First-principles data

## Cu3MoAsSe3 (I-43m)
r2SCAN meta-GGA results
E_f: -0.33 eV/atom

## Co3V8O24 (P-1)
r²SCAN+U results
E_f: -2.06 eV/atom

## Hf(BH4)2F2 (I-4)
r²SCAN+rVV10 results
E_f: -0.87 eV/atom

## Fe3Ni4Al8 (Pm-3m)
r2SCAN meta-GGA results
E_f: -0.48 eV/atom

## Li4Ba3Si2N6 (C2/m)
r²SCAN+rVV10 results
E_f: -1.03 eV/atom

## LaCoAl (C2/m)
r2SCAN meta-GGA results
E_f: -0.32 eV/atom

## Si39C41 (P1)
r2SCAN meta-GGA results
E_f: -0.25 eV/atom

## SrLaAlHfO6 (R3)
r2SCAN meta-GGA results
E_f: -3.59 eV/atom

## Cs3Sb4 (Cmcm)
r2SCAN meta-GGA results
E_f: -0.50 eV/atom

## RaCl2 (radium chloride) (Pnma)
r²SCAN+rVV10 results
E_f: -2.97 eV/atom

## Bi2O(SeO3)(SeO4) (P-1)
HSE06+D3 results
E_f: -0.95 eV/atom

## matlockite-type bismuth oxychloride
r²SCAN+rVV10 results
E_f: -1.50 eV/atom
experiment: formation enthalpy = -87.3 kcal/mol (298 K)

## LiY6Mg22 (R3m)
r2SCAN meta-GGA results
E_f: -0.07 eV/atom

## NaCo2O4 (P2_1/m)
r²SCAN+U+rVV10 results
E_f: -1.31 eV/atom

## Ba16Y7PdMo8O48 (I4/mmm)
r²SCAN+U results
E_f: -2.98 eV/atom

## LaBiOSe2 (P4/nmm)
vdW-DF-cx results
E_f: -1.78 eV/atom

## Co16Al14SiB (Cm)
DFT (PBEsol) results
E_f: -0.57 eV/atom

## CaIrO3 (calcium iridate) (C2/m)
r2SCAN meta-GGA results
E_f: -1.79 eV/atom

## CdMo6S8 (R-3)
r2SCAN meta-GGA results
E_f: -0.79 eV/atom

## Cs2Ge2Se5 (P-43m)
r²SCAN+rVV10 results
E_f: -0.80 eV/atom

## Y7Cu3Te12 (P1)
r²SCAN+rVV10 results
E_f: -1.34 eV/atom

## Al2BiSb (I-42d)
r2SCAN meta-GGA results
E_f: -0.14 eV/atom

## TlRh2O4 (R-3m), non-spin-polarized
r2SCAN meta-GGA results
E_f: -0.89 eV/atom

## Y5Pt7Se2 (I4/mmm)
r2SCAN meta-GGA results
E_f: -1.44 eV/atom

## K8H3O (R-3m)
r²SCAN+rVV10 results
E_f: -0.41 eV/atom

## Co2GaN3 (Imm2)
r2SCAN meta-GGA results
E_f: 0.02 eV/atom

## LiBaMg2MnO4(PO4)2 (P-3)
r²SCAN+rVV10 results
E_f: -2.53 eV/atom

## Li24CuZn7P4 (P3m1)
r2SCAN meta-GGA results
E_f: -0.38 eV/atom

## YFeGe2O7 (P2_1/c)
r²SCAN+U results
E_f: -2.35 eV/atom

## CaSc4In2S8 (C2/m)
r²SCAN+rVV10 results
E_f: -1.88 eV/atom

## Sc6Nb21C26 (Fm-3m)
r2SCAN meta-GGA results
E_f: -0.71 eV/atom

## Sr2BiScO6 (P2_1/c)
r2SCAN meta-GGA results
E_f: -2.68 eV/atom